Computed values

DFT-PBE predicts that δ-NbN has a density of electronic states g(E) within roughly 0.2 eV on either side of the Fermi level of 0.442 states/eV per atom and an avg. Fermi velocity v_F of 8.683 10⁵ m/s.

PBE+U gives BaGd2Se4 in Pnma, no. 62 a largest atomic spin magnetic moment of 6.870 μB.

GFN1-xTB (tight binding) gives As2AlB3N6 in P3m1, no. 156 a mean atomic volume of 11 Å3/atom.

RPBE predicts that BVO4 in I-4, no. 82 (pressure: 6 GPa) has a calculated smallest direct gap of 2.973 eV.